Simulation summary

DFT-LDA run on Ge5S4Se [R-3m] (remark: without LO-TO splitting) finished: highest phonon wavenumber at q = 0 (without LO–TO splitting) = 253 cm-1
GGA-PBEsol run on eta-Ti3N2, at 4.5 GPa (remark: without LO-TO splitting) finished: highest phonon wavenumber at q = 0 (without LO–TO splitting) = 576 cm-1
optB88-vdW run on Ag2Zr [I4/mmm, no. 139] (remark: without LO-TO splitting) finished: highest phonon wavenumber at q = 0 (without LO–TO splitting) = 178 cm-1
r²SCAN run on rock-salt ZrN [Fm-3m] (remark: without LO-TO splitting) finished: highest phonon wavenumber at q = 0 (without LO–TO splitting) = 488 cm-1
r²SCAN run on PtIrScMg [F-43m, no. 216] (remark: without LO-TO splitting) finished: highest phonon wavenumber at q = 0 (without LO–TO splitting) = 308 cm-1
GGA-PBEsol run on Cu2AgPS4 [Pmn21, no. 31], +1.6% biaxial strain in the (001) plane (remark: without LO-TO splitting) finished: highest phonon wavenumber at q = 0 (without LO–TO splitting) = 483 cm-1
rVV10 run on GaIn3Te2SeS [Cm, no. 8], +6.75% shear strain between [001] and [010] (remark: without LO-TO splitting) finished: highest phonon wavenumber at q = 0 (without LO–TO splitting) = 260 cm-1
HSE run on MoWN [P4/nmm, no. 129], on the lattice of VMoN (remark: without LO-TO splitting) finished: highest phonon wavenumber at q = 0 (without LO–TO splitting) = 667 cm-1